Calculated properties

With a learned potential, we obtain for La3TiBi5 [P63/mcm] a relative energy ΔE of the most stable other search candidate vs. this crystal (both optimised with a machine-learned potential alone) of 167 meV per atom.